{"formula": "Br8CsK2V", "sg": "P2/m, monoclinic", "xc": "r²SCAN+rVV10", "electrons per atom (filled shells, Br 4p)": 5.4, "band centre from the Fermi level (filled shells, Br 4p) [eV]": -2.27}
{"formula": "CaCl2Cu2O4Sr2", "sg": "I4/mmm, tetragonal", "xc": "r2SCAN", "calculated least direct gap [eV]": 1.24}
{"formula": "AsH3La2", "sg": "C2/m, monoclinic", "xc": "r2SCAN", "distance to the next valence band [eV]": 0.08}
{"formula": "LiMnS8Sc4", "sg": "Cm, monoclinic", "xc": "r2SCAN", "electron mass (at 12° from a) [m_e]": 0.68, "electron mass (at 12° from the normal to the ab plane) [m_e]": 1.3, "electron mass (along b) [m_e]": 7.2}